Computed values

Gd4CaON4 (I4/m) was studied in r2SCAN meta-GGA, where its in-plane electron effective mass m*$_{ab}$ equals 0.33 m_e and its electron m* (∥ c) equals 0.18 m_e.

Within r2SCAN meta-GGA, tetragonal Rh$_4$TiLa$_2$Si$_3$ (P$\bar{4}$m2, tetragonal) is found to have an average net Bader charge per La atom of 1.53 e, an average net Bader charge per Ti atom of 1.30 e, an average net Bader charge per Rh atom of -1.20 e and an average net Bader charge per Si atom of 0.15 e.

cubic Rh$_3$Sb (Pm$\bar{3}$m, cubic) was studied in r2SCAN meta-GGA, where its interband ε$_2$ at 0.5 eV equals 17, its interband ε$_2$ at 0.75 eV equals 20, its interband ε$_2$ at 1 eV equals 34, its interband ε$_2$ at 1.25 eV equals 30, its interband ε$_2$ at 1.5 eV equals 45 and its interband ε$_2$ at 2 eV equals 52.

Within r2SCAN meta-GGA, orthorhombic AlCdRbF$_6$ (Imma, orthorhombic) is found to have a shortest Al–F distance of 1.80 Å, a shortest Cd–F distance of 2.17 Å and a shortest Rb–F distance of 2.90 Å.

Within r2SCAN+rVV10, hexagonal Bi$_2$NiY$_6$ (P$\bar{6}$2m, hexagonal) is found to have a partial DOS of Y 4d states at E$_F$ per eV and Y atom of 0.67, a partial DOS of Ni 3d states at E$_F$ per eV and Ni atom of 0.22, a partial DOS of Bi 6s states at E$_F$ per eV and Bi atom of 0.010 and a partial DOS of Bi 6p states at E$_F$ per eV and Bi atom of 0.075.

Within r2SCAN meta-GGA, orthorhombic AuAgCa$_2$ (Amm2, orthorhombic) (remark: metallic, and in good metals electrons carry most of the heat) is found to have an electronic heat conductivity λ$_e$ at room temperature by the Wiedemann–Franz–Lorenz law of 51 W/mK, a ratio of bulk to shear moduli (K/G) of 2.57, a longitudinal wave velocity of 3.35 km s⁻¹, a S-wave velocity V$_S$ of 1.69 km s⁻¹, a mean sound speed of 1.90 km s⁻¹, a Debye temperature of 191 K and a theoretical minimum κ$_L$ of 0.43 W/mK.

Within r2SCAN+rVV10, tetragonal VCs$_4$S$_4$ (P4$_2$/nmc, tetragonal) is found to have a μ_V of 0.88 Bohr magnetons.

rhombohedral ZnAg$_3$Na$_3$F$_8$ (R$\bar{3}$m, rhombohedral) was studied in r2SCAN meta-GGA, where its density of states effective mass for electrons equals 0.60 m_e, its electron effective density of states (Nc) at room temperature equals 1.2e+19 per cm³, its CB1–CB2 separation equals 3.97 eV, its valence-band hole effective mass equals 13 m_e, its m$_{dh}$* equals 20 m_e and its hole effective density of states (Nv) at room temperature equals 2.3e+21 per cm³.

Within r2SCAN+rVV10, monoclinic Pu$_2$ScK$_3$S$_6$ (C2/m, monoclinic) is found to have a shortest Sc–S distance of 2.64 Å, a shortest Pu–S distance of 2.80 Å and a shortest K–S distance of 3.13 Å.

tetragonal YSbTe (I4/mmm, tetragonal) was studied in r2SCAN+rVV10 (remark: metallic, and in good metals electrons carry most of the heat), where its ratio of bulk to shear moduli (K/G) equals 1.72, its longitudinal wave velocity equals 4.22 km s⁻¹, its S-wave velocity V$_S$ equals 2.42 km s⁻¹, its mean sound speed equals 2.68 km s⁻¹, its Debye temperature equals 263 K and its theoretical minimum κ$_L$ equals 0.55 W/mK.

monoclinic HfNp$_2$K$_3$S$_6$ (C2/m, monoclinic) was studied in r2SCAN+rVV10, where its volume equals 24.9 A^3/atom.

Within r2SCAN meta-GGA, tetragonal AlY$_2$CaN (P4/mmm, tetragonal) is found to have a volume of 22.1 A^3/atom.

Ba4U3S10 (I4/mmm) was studied in r2SCAN+rVV10, where its shortest U–S distance equals 2.62 Å and its shortest Ba–S distance equals 3.05 Å.

cubic NpLiRb$_2$Cl$_6$ (Fm$\bar{3}$m, cubic) was studied in r2SCAN+rVV10, where its μ_Np equals 3.64 Bohr magnetons.

Within r2SCAN+rVV10 shifted to the HSE06 gap, K2PbNpCl8 (P2/m) is found to have a refractive index in the long-wavelength limit of 1.88, an electronic contribution to the dielectric constant of 3.55, a n(589 nm) of 1.97, a birefringence Δn at long wavelengths of 0.057, a birefringence value (Δn) at λ = 589 nm of 0.099 and a direct optical absorption onset E$_{onset}$ at 1 μm⁻¹ of 2.46 eV.

Ba2P2TeO9 (P-1) was studied in GW (G0W0 from r2SCAN), where its theoretical min. direct gap equals 6.36 eV, its VBM quasiparticle weight Z equals 0.79, its quasi-particle pole strength at the conduction band bottom equals 0.84, its theoretical electronic band gap E$_g$ with SOC included equals 6.29 eV and its theoretical smallest direct gap including spin–orbit coupling (SOC) equals 6.32 eV.

Within r2SCAN meta-GGA, tetragonal GaRhNiLaAs (P4/nmm, tetragonal) is found to have an interband ε$_2$ at 3 eV of 9.2 and an interband ε$_2$ at 5 eV of 7.8.

orthorhombic AlCuMg (Amm2, orthorhombic) was studied in r2SCAN meta-GGA, where its CIELAB lightness equals 89, its a* equals 0.00, its CIE 1976 b* coordinate equals 1 and its C*$_{ab}$ equals 1.

orthorhombic Al$_5$MgY$_6$ (Cmmm, orthorhombic) was studied in r2SCAN meta-GGA, where its single-crystal elastic constant C44 equals 69.3 GPa, its single-crystal elastic constant C55 equals 70.7 GPa and its single-crystal elastic constant C66 equals 18.8 GPa.

Within r2SCAN meta-GGA, tetragonal Al$_2$Fe$_4$C (I4$_1$/amd, tetragonal) is found to have a heat of formation of -0.07 eV/atom.

half-Heusler BiNiLu (F$\bar{4}$3m, cubic) was studied in r2SCAN shifted to the HSE06 gap, where its refractive index in the long-wavelength limit equals 4.39, its electronic contribution to the dielectric constant equals 19.3, its n(589 nm) equals 4.81, its direct optical absorption onset E$_{onset}$ at 1 μm⁻¹ equals 0.77 eV, its theoretical E$_{onset}$ − E$_g$ equals 0.56 eV and its direct optical absorption onset E$_{onset}$ at 10 μm⁻¹ equals 1.29 eV.

Na3Sc3CrO8 (R-3m) was studied in r2SCAN+U, where its mean Bader atomic volume of sodium equals 8.0 Å^3, its mean Bader atomic volume of scandium equals 8.4 Å^3, its mean Bader atomic volume of chromium equals 6.9 Å^3 and its mean Bader atomic volume of oxygen equals 15.3 Å^3.

Within r2SCAN meta-GGA, Y4PtAsSe2 (P2/m) (remark: metallic, and in good metals electrons carry most of the heat) is found to have a ratio of bulk to shear moduli (K/G) of 1.96, a longitudinal wave velocity of 4.38 km s⁻¹, a S-wave velocity V$_S$ of 2.41 km s⁻¹, a mean sound speed of 2.69 km s⁻¹, a Debye temperature of 275 K and a theoretical minimum κ$_L$ of 0.61 W/mK.

Within r2SCAN+rVV10, Cs2NiCrS4 (Fddd) is found to have a theoretical min. direct gap of 0.37 eV.